r2SCAN predicts that cleavage through a sheet of Pt on Ru sites in the (0001) plane of hexagonal Ru (ruthenium) in P6₃/mmc, #194 (3.95 Pt per nm² or 1 per 4 primitive cells of the plane, neutral cell, cut between atomic planes 2.13 Å apart, with Pt on the relaxed surface after cleaving) has an E_vac − E_F (of the face with Pt) of 5.13 eV.

rev-vdW-DF2 gives the band of the Si-O stretch of OH bonded to Hf and Si (one mode per cell) at the reacting site after the step Hf-O-H* + GaMe3 → Hf-O-GaMe2* + CH4 (earlier: HfCl4 binds at O-H and loses Cl as HCl, then H2O replaces the grafted group's Cl with OH, releasing HCl (three times)) on OH-terminated α-cristobalite SiO₂(101) with 4.9 single Si-OH groups per nm² (1.6 nm² cell) (remark: such values missed their lab check in r2SCAN+rVV10; the product may have lower forms) a band position (harmonic approximation) of 816 cm-1.

r2SCAN gives N diffusion along the coincidence interface of Mo(110) with bcc Ta(110) (matched at 9:8 surface cells, rotated by 19.5°, Ta strained by 1.1% and 1.1%) (remark: this method missed its lab check; an idealized interface; an atom of the conductor has entered the other material) an energy of substitutional N relative to the lowest-energy N configuration there of 1.46 eV.

PBEsol on HSE06 geometries predicts that a nearest-neighbor F(O)–V(O) pair in θ-aluminum oxide in C2/m, #12 (charge 0, spin 1/2, on the O site with 3 Al at a mean 1.83 Å and the O site with 3 Al at a mean 1.79 Å, about C1 symmetry, nucleus: O with 3 Al at 1.78 to 1.84 Å, 3.39 Å from the atom with the most spin) has a ¹⁷O A_iso of -42.9 MHz, an anisotropic part b of the ¹⁷O hyperfine interaction (A∥ = a_iso + 2b) of -3.93 MHz, a quadrupolar coupling constant χ of oxygen-17 of 2.48 MHz and a Voronoi spin population of the atom of 0.033 electrons.

DD-PBE0 on r²SCAN geometries predicts that amorphous Ga₂O₃ with one added Ir atom (mean over cells' lowest sites) (remark: not checked against measurements; a learned potential made the glass) has a transition level (+3/+1) above E_v of 3.09 eV.

HISS predicts that a nearest-neighbor Ca(Ga)–V(Ga) pair in monoclinic gallium(III) oxide (on the Ga site with 4 O neighbours at a mean 1.84 Å and the Ga site with 6 O neighbours at a mean 2.00 Å, net spin 1 μB at charge +1 and 2 μB at charge 0) (remark: the same atoms are lower as another defect; the spin is unsure; may be a broken-symmetry spin state; this method missed its lab check) has a donor level (+1/0) above E_v of 1.72 eV and a donor level (+1/0) below E_c of 3.67 eV.

PBEsol on HSE06 geometries predicts that Mg(Hf) in ferroelectric orthorhombic hafnia (charge -1, spin 1/2, about C1 symmetry, nucleus: O with 1 Mg at 2.11 Å and 2 Hf at 2.24 to 2.26 Å, with the most spin) (remark: this charge is never the stable one; the electron may be partly the host's own) has a ¹⁷O A_iso of -24.0 MHz, an anisotropic part b of the ¹⁷O hyperfine interaction (A∥ = a_iso + 2b) of -90.4 MHz, a quadrupolar coupling constant χ of oxygen-17 of -9.59 MHz and a Voronoi spin population of the atom of 0.613 electrons.

HSE06 predicts that a nearest-neighbor Y(La)–Y(La) pair in hexagonal lanthana (charge -1, spin 1/2, about C1 symmetry, nucleus: La with 7 O at 2.31 to 2.74 Å, 3.97 Å from the atom with the most spin) (remark: the defect's images may have set the spin's place; the isotropic part lacks core polarization) has a smallest-magnitude principal value of the HFC tensor A(¹³⁹La) of 14.9 MHz, an intermediate-magnitude principal value of the ¹³⁹La hyperfine tensor of 15.1 MHz and a lanthanum-139 principal hyperfine constant A_zz (largest in magnitude) of 16.1 MHz.